Calculated properties

At the r²SCAN level, Mo segregated at the Σ9 (114)[1-10] symmetric tilt grain boundary in bcc W (Γ = 1/0.85 atoms/nm²) (remark: this method missed its lab check) shows a segregation energy from a substitutional site in bulk W (negative if bound) (most stable site) of -0.20 eV.